r²SCAN+D3(BJ) predicts that Cu2CdSnO4 (I4mm) (at 15 GPa) has a volume of 10.9 Å³ per atom.